Calculated properties

self-diffusion in the molybdenum crystal lattice | rev-vdW-DF2 (remark: the same calculation in r2SCAN missed its lab check) | migration barrier of the Mo vacancy 1.19 eV | migration barrier of the Mo self-interstitial -0.01 eV